First-principles data

r²SCAN run on SrAg5Ga7 in Imm2 finished: average QTAIM atomic volume of Sr = 18.9 Å^3, average QTAIM atomic volume of Ag = 19.1 Å^3, average QTAIM atomic volume of Ga = 18.2 Å^3